First-principles data

Compound, Space group, System, Theory, Remark, Result
hafnon (HfSiO₄), -, "F–F defect pair (FO–FO), charge +1, spin 1/2, about C2 symmetry, nucleus: O with 1 Si at 1.63 Å and 2 Hf at 2.13 to 2.31 Å, 3.22 Å from the atom with the most spin, mean of 2 alike", DD-PBE0 on HSE06 geometries, this charge is never the stable one, isotropic ¹⁷O hyperfine coupling a -5.34 MHz; axial ¹⁷O hyperfine coupling b (A∥ = a + 2b) -1.28 MHz; net spin on the atom (in its Voronoi cell) 0.014 electrons
Ga-Zn-O in the amorphous phase (Ga:Zn at. ratio 1:2), -, "O atom (bonded to 1 Ga and 3 Zn; 3.23 Å from the defect) at an O vacancy (charge 0; the missing O was bonded to 2 Ga and 1 Zn; nearest metals Zn at 1.5 Å, Ga at 1.9 Å, Ga at 2.4 Å, Zn at 3.2 Å and Zn at 3.4 Å)", HSE06 on r2SCAN geometries, such values missed their lab check; a learned potential made the glass, quadrupole coupling C_Q of ¹⁷O -2.18 MHz
CH₃CH(CH₃)NCH adsorbed on the Al-terminated NiAl(100) surface, -, -, optB88-vdW//rev-vdW-DF2, the same calculation in rev-vdW-DF2 missed its lab check, "formation energy (against CH4(g), NH3(g) and H2(g)) 1.43 eV"
ScAl, Pm-3m, "Zr migration by the vacancy mechanism, on Sc's site, paired with a vacancy of Sc, rich limits set by the pure elements or spontaneous vacancies, ignoring other compounds", r²SCAN, "this method missed its lab check; the whole cell distorts, so it may depend on the cell's size; diffusion in real samples may be far faster", activation energy of diffusion with equilibrium vacancies (Sc-rich) 2.74 eV; activation energy of diffusion with equilibrium vacancies (Al-rich) 1.76 eV
AlN, -, "Ge–vacancy defect pair (GeAl–VAl), charge -1, spin 1/2, about Cs symmetry, nucleus: N with 4 Al at 1.89 to 1.91 Å, 2.87 Å from the atom with the most spin", r2SCAN on HSE06 geometries, -, quadrupole coupling eQVzz/h of ¹⁴N 0.09 MHz; net spin on the atom (in its Voronoi cell) 0.038 electrons
Ru(PF₃) adsorbed on the Ru/Si-terminated (110) facet of RuSi with CsCl-type structure at an Si precoverage of 14.4 per nm², -, surface cell area 0.97 nm², optB88-vdW//rev-vdW-DF2, the same calculation in rev-vdW-DF2 missed its lab check on clean surfaces; an adsorbed state may be short-lived, "formation energy (against Ru(s), HF(g), PH3(g) and H2(g)) -3.64 eV; change in adsorption energy from the clean surface (positive if weaker) -2.20 eV"
Si, -, "B–Ni defect pair (B(Si)–Niᵢ), charge 0, spin 1/2, about Cs symmetry, nucleus: Si with 4 Si at 2.36 to 2.40 Å and 1 Ni at 2.77 Å, 2.77 Å from the atom with the most spin", r2SCAN on HSE06 geometries, another electronic state than HSE06's, net spin on the atom (in its Voronoi cell) 0.007 electrons
cubic diamond (C), -, "Be–Mg defect pair (BeC–MgC), charge -1, spin 1/2, about Cs symmetry, nucleus: C with 4 C at 1.53 to 1.55 Å, 2.38 Å from the atom with the most spin, mean of 2 alike", HSE06, -, isotropic ¹³C hyperfine coupling a 27.3 MHz; axial ¹³C hyperfine coupling b (A∥ = a + 2b) 4.70 MHz; net spin on the atom (in its Voronoi cell) 0.035 electrons; net s spin on the atom (in its PAW sphere) 0.004 electrons; net p spin on the atom (in its PAW sphere) 0.023 electrons
bimolecular gas-phase exchange GaH₂(C₂H₅) + AlH₃ → GaH₃ + AlH₂(C₂H₅), -, -, collision-limit rate theory on ωB97M-V//ωB97X-D3(BJ), "not checked against measurements; no saddle was found, and the real rate may be far lower; the pair may be trapped as a complex", "log10 of an upper bound on the rate constant in cm³ molecule⁻¹ s⁻¹ (100 °C, high-pressure limit) -9.4; log10 of an upper bound on the rate constant in cm³ molecule⁻¹ s⁻¹ (200 °C, high-pressure limit) -9.3; log10 of an upper bound on the rate constant in cm³ molecule⁻¹ s⁻¹ (300 °C, high-pressure limit) -9.3; log10 of an upper bound on the rate constant in cm³ molecule⁻¹ s⁻¹ (400 °C, high-pressure limit) -9.3"
the aqueous cleavage of the Si-N bond of Si(CH2SiH3)(OH)2-NHSiH3 (a cluster model of SiCN) by HF with HCl, -, "3 further explicit waters, etchant at 1 mol/L, its parts already together, associative path", ωB97M-V/C-PCM//B3LYP-D4, this method missed its lab check; ωB97M-V's Si-N barriers are far below those from measured etch rates, "Gibbs energy barrier at 25 °C (largest rise from the reactants or any minimum reached first) 22.8 kJ/mol; log10 of the Eyring rate per bond in s⁻¹ (25 °C, 1 mol/L of preassociated etchant) 8.8"
"HF/H₃O⁺-mediated aqueous Si-O bond scission in Si(CH₂Cl)(CH₃)₂-OSiH₃, modelling a silylated oxide or a low-k film", -, "3 extra explicit H2O, [preassociated etchant] = 1 M, direct route, no adduct", PBE0-D3(BJ)/SMD//B3LYP-D4, this method missed its lab check; the change with temperature is unreliable, "log10 of the Eyring rate per bond in s⁻¹ (80 °C, 1 mol/L of preassociated etchant) -1.5"
"amorphous mixed oxide of indium, gallium and zinc in the atomic proportions 3:2:1", -, "O atom (bonded to 2 In and 1 Ga; to 3 In and 1 Ga without the defect; 3.86 Å from the defect) at an O vacancy with one H 2.3 Å away (charge -1; as H on metal; the missing O was bonded to 2 In and 2 Ga; the metals nearest to the vacant site are In at 1.8 Å, Ga at 2.2 Å, In at 2.4 Å, Ga at 2.4 Å and In at 2.8 Å)", r²SCAN, "such values missed their lab check; a learned potential made the glass; metals trap two of the electrons, and in HSE06 such forms are almost never as stable as charge +1", quadrupole coupling C_Q of ¹⁷O 4.42 MHz; field-gradient asymmetry η 0.62
zinc-blende SiC, -, "Ag incorporated on the Si sublattice (AgSi), 3C polytype, charge 0, spin 3/2, about Td symmetry, nucleus: Si with 4 C at 1.89 Å, 4.36 Å from the atom with the most spin, mean of 6 alike", HSE06, the isotropic part lacks core polarization, principal ²⁹Si hyperfine value (smallest in size) 0.27 MHz; principal ²⁹Si hyperfine value (middle in size) 0.56 MHz; principal ²⁹Si hyperfine value (largest in size) 0.66 MHz
subsurface interstitial C under the Mo(111) surface, -, "1.9 C atoms/nm², most stable site up to 2.15 Å deep", rev-vdW-DF2, this method missed its lab check on pure metals, "absorption energy (C taken from gaseous CH4 minus 2 H2, negative if exothermic) 1.96 eV; energy relative to C on the surface 0.80 eV"
"amorphous mixed oxide of indium, gallium and zinc in the atomic proportions 1:4:1", -, "Ga atom (neighbours O at 1.87, 1.88, 2.00 and 2.17 Å; H at 1.68 Å; nearest metal Ga at 2.94 Å; 1.68 Å from the defect) at an O vacancy holding one H (charge 0; as H on metal; the missing O was bonded to 1 In, 1 Ga and 1 Zn; nearest metals In at 1.9 Å, Ga at 1.9 Å, Zn at 2.3 Å, Ga at 3.5 Å and Ga at 3.7 Å)", LAK on r2SCAN geometries, a learned potential made the glass; it may ionize in a larger cell; this form is never the stable one in HSE06, net s spin on the atom (in its PAW sphere) 0.023 electrons; net p spin on the atom (in its PAW sphere) 0.026 electrons; net d spin on the atom (in its PAW sphere) 0.004 electrons
the reaction Hf(CH3)* → Hf* + CH3* on Hf/N-terminated HfN(100), -, -, harmonic transition-state theory on r2SCAN+rVV10//rev-vdW-DF2, the same calculation in rev-vdW-DF2 missed its lab check on barriers, "log10 of the forward rate constant in s⁻¹ (200 °C) 1.1; log10 of the forward rate constant in s⁻¹ (300 °C) 3.2; log10 of the forward rate constant in s⁻¹ (400 °C) 4.6; log10 of the backward rate constant in s⁻¹ (300 °C, per site at unit coverages) 7.6"
W substituting for Co at the coincidence interface of Si-terminated CoSi₂(111) with N-terminated WC-type TaN(0001), -, "most stable solute position, Γ = 1/0.86 atoms/nm², 7:12 interface supercell, twisted by 10.9°, TaN lattice strained -2.2% and -2.2%", r²SCAN, "an idealized interface, with no sites tried inside the TaN; a lower structure may exist; the clean interface may be only metastable", shortest W-N distance from the solute 2.04 Å; shortest W-Si distance from the solute 2.46 Å; Bader charge of the W solute 0.96 e; Hirshfeld magnetic moment of the W solute 0.00 μB; Voronoi volume of the W solute 11.5 Å³
MoC, P6̄m2, "brittle cleavage parallel to the (0001) crystallographic plane, WC prototype, non-planar (stepped) fracture path, in-plane cell vectors 5.82 and 5.82 Å at 60°", r2SCAN+rVV10 on r2SCAN geometries, not checked against measurements, "relaxed work of separation (both faces together, for the lowest structure found in r2SCAN) 7.50 J/m²"
"bare WC(0001), ending in W", -, "ordered monolayer of the carboxylic acid C7H6O2 (R-COOH → RCOO* + ½ H2, R = phenyl), 3.9 molecules per nm², 2 per cell", rev-vdW-DF2, "a carboxylate has bent over, and binds through its carbon too; a ring has leant over, and binds through its carbons", mean number of bonds to the surface 6 per molecule; mean bond length from the molecule's O to the surface's W 2.06 Å; mean bond length from the molecule's C to the surface's W 2.44 Å
P4̅m2 InAlP₂ with S at 3.4×10²⁰ cm⁻³ on 1.56% of P sites, -, "ordered-alloy model without spin-orbit coupling, periodic arrangement of neutral dopant atoms, undoped bulk r2SCAN cell dimensions", r²SCAN, the same calculation in HSE06 missed its lab check, optical effective mass (undoped host with as many electrons in rigid bands) 0.428 m_e; unscreened plasma energy (undoped host with as many electrons in rigid bands) 1.05 eV
reaction CN* → C* + N* on Ir(211) precovered with 3.7 CHC per nm², -, surface cell area 1.09 nm², harmonic transition-state theory on optB88-vdW//rev-vdW-DF2, "the same calculation in rev-vdW-DF2 missed its lab check on clean surfaces' barriers; the barrier may be far too high, as the path may not begin at the reactant's lowest pose; the layer rearranges into a higher form than its reference, and a lower one may exist; the search may have missed a lower arrangement of the layer", "log10 of the forward rate constant in s⁻¹ (200 °C) -10.0; log10 of the forward rate constant in s⁻¹ (300 °C) -6.2; log10 of the forward rate constant in s⁻¹ (400 °C) -3.5; log10 of the backward rate constant in s⁻¹ (300 °C, per site at unit coverages) 0.8"
(111) surface of β-PbF₂, -, "reaction Pb(NMe2)* + F* + Ga(NMe2)3(g) → Pb(NMe2)2* + GaF(NMe2)2(g) at a top Pb atom (originally bonded to 7 F), 1.35 nm² surface cell", HSE06-D3(BJ)//r2SCAN+rVV10, not checked against measurements; may include a rearrangement of the surface, reaction energy of the ligand's uptake 0.53 eV
polar Pca2_1 ZrO₂(001) slab between two NiAl(110) electrodes held at the same potential, -, "film: 8 cation layers, single domain, electrodes: CsCl-type NiAl strained to film, interfaces: abrupt, polarization reference: cubic fluorite", r2SCAN+rVV10, not checked against measurements; the electrode is strained by up to 7.8%; an electrode reconstructed, out-of-plane electric field in the film (negative if it opposes the polarization) -1.4 MV/cm
monoclinic ZrO₂, P2₁/c, "Ru incorporated on the Zr sublattice (RuZr), charge -3, spin 1/2, about C1 symmetry, nucleus: Zr with 7 O at 2.12 to 2.30 Å and 1 Ru at 2.68 Å, 2.68 Å from the atom with the most spin", r2SCAN on HSE06 geometries, hardly checked against measurements for such a metal; this charge is never the stable one; the isotropic part is numerically unsure by about 3 MHz; the isotropic part lacks core polarization; in a test radical the isotropic part was over 25% off the all-electron value, isotropic ⁹¹Zr hyperfine coupling a 1.32 MHz